Calculated properties

rubidium sulfide Rb2S3 (Cmc21) by r²SCAN+rVV10 → calculated band gap 1.58 eV
ilmenite NaBiO3 (R-3), (0001) surface by r2SCAN → surface energy 0.33 J/m2
15R-ZnS (10-11) by r²SCAN+rVV10 → surface energy 0.76 J/m2
rock salt MnSe by r2SCAN → largest atomic moment 4.37 μB, magnetisation 0.00 T, lead of parallel spins over the best other order -94 meV per magnetic atom